First-principles data

PBEsol run on FeNiAl2 in P4/mmm finished: V/N = 12 A^3/atom
vdW-DF2 run on HfReSe₃Te in P3m1, No. 156 finished: density of states within about 0.2 eV of the Fermi energy = 0.612 states/eV per atom, spin polarization ratio near the Fermi energy = 46.50 %, largest on-site spin moment = 0.958 μ_B